Computed values

formula	symmetry	system	functional	result
Pb0.875Fe0.125S	Fm-3m	random alloy	r2SCAN+rVV10	average first-neighbour Pb–S interatomic distance 2.98 Å; average first-neighbour Fe–S interatomic distance 2.79 Å
Cd0.5Zn0.5SnAs2	I-42d	statistically disordered mixed crystal	r2SCAN+rVV10	average first-neighbour Cd–As interatomic distance 2.63 Å; average first-neighbour Zn–As interatomic distance 2.47 Å
Ag0.746Rh0.254	Fm-3m	statistically disordered mixed crystal	r²SCAN	mean nearest-neighbour Ag–Ag distance 2.86 Å; average first-neighbour Ag–Rh interatomic distance 2.86 Å; mean nearest-neighbour Rh–Rh distance 2.70 Å
Pb0.875V0.125O	P4/nmm	random alloy	r2SCAN+rVV10	average first-neighbour Pb–O interatomic distance 2.32 Å; average first-neighbour V–O interatomic distance 1.99 Å
Ti3Al0.75Si0.25C2	P63/mmc	random alloy	r²SCAN	average first-neighbour Ti–Al interatomic distance 2.85 Å; average first-neighbour Ti–Si interatomic distance 2.81 Å; mean nearest-neighbour Al–Al distance 3.06 Å; average first-neighbour Al–Si interatomic distance 3.07 Å; mean nearest-neighbour Si–Si distance 3.21 Å
Co2Fe0.5V0.5Al	Fm-3m	statistically disordered mixed crystal	r²SCAN	average first-neighbour Co–Fe interatomic distance 2.47 Å; average first-neighbour Co–V interatomic distance 2.46 Å
GeSnSe (Ge content 62.5%)	Pnma	statistically disordered mixed crystal	r2SCAN+rVV10	average first-neighbour Ge–Se interatomic distance 2.57 Å; average first-neighbour Sn–Se interatomic distance 2.76 Å
ZnInAlTe4	I-4	random alloy	r2SCAN+rVV10	average first-neighbour In–Te interatomic distance 2.80 Å; average first-neighbour Al–Te interatomic distance 2.64 Å
Zr2Si0.5Rh0.5	I4/mcm	statistically disordered mixed crystal	r²SCAN	average first-neighbour Zr–Si interatomic distance 2.81 Å; average first-neighbour Zr–Rh interatomic distance 2.83 Å; mean nearest-neighbour Si–Si distance 2.72 Å; average first-neighbour Si–Rh interatomic distance 2.70 Å; mean nearest-neighbour Rh–Rh distance 2.71 Å
Cu2CdSnTe2.5S1.5	I-42m	statistically disordered mixed crystal	r2SCAN+rVV10	average first-neighbour Cu–Te interatomic distance 2.58 Å; average first-neighbour Cu–S interatomic distance 2.30 Å; average first-neighbour Cd–Te interatomic distance 2.81 Å; average first-neighbour Cd–S interatomic distance 2.58 Å; average first-neighbour Sn–Te interatomic distance 2.77 Å; average first-neighbour Sn–S interatomic distance 2.49 Å
CuIn0.367Sc0.633O2	R-3m	statistically disordered mixed crystal	r²SCAN	average first-neighbour In–O interatomic distance 2.18 Å; average first-neighbour Sc–O interatomic distance 2.12 Å
Sc0.75Mn0.25S	Fm-3m	statistically disordered mixed crystal	r²SCAN	average first-neighbour Sc–S interatomic distance 2.61 Å; average first-neighbour Mn–S interatomic distance 2.58 Å